Calculations on chalcopyrite MgGeP₂ with r2SCAN+rVV10 yield a formation energy per atom of -0.4 eV/atom. With r²SCAN, we obtain for double perovskite CrFePr₂O₆ a formation energy per atom of -2.9 eV/atom.